First-principles data

With PBE+D3(BJ), we obtain for Zn$_2$CdS$_2$Se(11$\bar{2}$0) (space group #156) (5.9 Å thin film) (remark: doubtful: it includes the strain energy of another functional's geometry) a surface formation energy of 0.53 J/m2.

With DFT (LDA), we obtain for Ga substituting for Ge (next to 2 Ge and 2 Si) in Ge2Si4C (space group Cm) (8.33% Ga) a cell parameter a of 12.16 angstrom, a b of 3.594 angstrom, a unit-cell parameter c of 10.99 angstrom, an average bond length at the dopant site (4 nearest neighbors) of 2.342 angstrom and a relative change in mean atomic volume of -0.112 %.

With DFT (PBEsol), we obtain for a neutral aluminum-on-indium antisite (site 4 of 5) in AlIn$_5$P$_4$As$_2$ (space group #156) (supercell of 36 atoms) a calculated widest band gap in the vicinity of the Fermi level of 0.622 eV and a calculated energy separation between the highest filled and lowest empty states of 0.622 eV.

Calculations on 3C-SiC(110) (space group #216) (film thickness: 10.8 Å, termination: H) with HSE06@PBE yield a calculated band gap of 2.75 eV. In experiments on bulk SiC (3C, F-43m), the band gap is 2.2 eV (298 K).

With BLYP, we obtain for the neutral hydrogen interstitial in Al$_4$NiPt$_3$ (space group #146) (supercell of 32 atoms) a density of states within about 0.4 eV of the Fermi energy of 0.146 states/eV per atom.

With PET-OMAD-S (machine-learned potential), we obtain for Cu$_2$SrSb$_2$(100) (space group #129) (4.5 Å thin film) a surface formation energy of 0.60 J/m2.

With DFT (LDA), we obtain for a (0001) film of Bi (about 8 Å thick, with Sn for the outermost Bi) a density of states within about 0.2 eV of the Fermi energy of 0.753 states/eV per atom.

With DFT (LDA), we obtain for calcium at the potassium position in MgKP (space group #67) (-4.5% biaxial strain in the (110) plane (indexed on the ordered cell), 1 in 8) (remark: doubtful) a total spin magnetic moment of the cell of 0.214 Bohr magnetons and a max. atomic spin moment m$_s$ of 0.026 Bohr magnetons.

With PET-OMat-S (machine-learned potential), we obtain for a neutral zinc monovacancy (site 2 of 2) in Zn$_2$Cd$_3$MgTe$_6$ (space group #156) (relative to the pure elements, supercell of 36 atoms) a defect formation enthalpy ΔH$_f$ of 2.12 eV.

Calculations on the (11-20) surface of TaSiC2 (space group P63mc) (4.8 Å film) with DFT (PBEsol) yield a mean NN distance of 1.879 angstrom, a distance between the top and bottom atomic planes of the slab of 3.293 angstrom and a shortest nearest-neighbor distance of 1.791 angstrom.

Calculations on the (010) surface of Ge3SSeTe (space group Cm) (4.0 Å film) with DFT (r2SCAN) yield an ionization potential of 5.24 eV.

With DFT (PBEsol), we obtain for CoFeP(001) (space group #62) (12.9 Å thin film) a total magnetic moment per atom of 0.68 μB per atom.

Calculations on the (010) surface of YSc2In2N5 (space group Imm2) (4.6 Å film) with DFT (r2SCAN) yield an electron affinity of 2.65 eV.

Calculations on GeCSi$_6$ (space group #6) with GFN1-xTB (tight binding) yield a mean atomic volume of 19.0 A^3/atom.

With SCAN, we obtain for Lu$_2$YBi$_3$O$_9$ (space group #157) (remark: doubtful: it includes the strain energy of another functional's geometry) a formation energy referenced to the P3m1 phases of BiYO$_3$ and BiLuO$_3$ of 0.914 meV/atom.

Calculations on an isolated sheet of MgGe$_3$O$_4$ with DFT (r2SCAN) (remark: doubtful) yield an electron affinity of 3.05 eV.

With PET-OMat-S (machine-learned potential), we obtain for NiRuGe$_2$ (space group #4) a formation enthalpy of -0.25 eV per atom.

Calculations on O substituting for N (site 3 of 4) in Zr3NbN4 (space group I4/mmm) (6.25% O) with DFT (r2SCAN) yield a density of states within about 0.4 eV of the Fermi energy of 0.375 states/eV per atom.

With PBE+D3(BJ), we obtain for an isolated sheet of ordered GaTe$_{0.5}$Se$_{0.5}$ (space group #160) (2-layer stack) (remark: doubtful) an ionization potential of 4.81 eV.

With EAM (force field), we obtain for Al$_2$AgTi (space group #123) (remark: doubtful: it relaxed to a cell whose proportions differ from the given one's by over 8%) a Voigt–Reuss–Hill shear modulus of 22.02 GPa, a polycrystalline Young's modulus (Hill) of 60.13 GPa, an elastic constant C$_{11}$ of 132.9 GPa, an elastic constant C$_{12}$ of 49.38 GPa, an elastic constant C$_{13}$ of 61.85 GPa and an elastic constant C$_{33}$ of 78.06 GPa.

With DFT (r2SCAN), we obtain for TlMg$_2$Ba(110) (space group #225) (8.1 Å thin film) a WF of 3.12 eV.

With DFT (PBEsol), we obtain for Ga2AlP3 (space group P3m1) a calculated band gap of 1.45 eV.

Calculations on NiCoGe$_2$(010) (space group #31) (16.0 Å thin film) with DFT (PBE) yield a density of states within about 0.2 eV of the Fermi energy of 0.687 states/eV per atom.

Calculations on Nb$_2$TaCN$_2$(010) (space group #71) (4.4 Å thin film) with PET-OMat-S (machine-learned potential) yield a surface formation energy of 1.07 J/m2.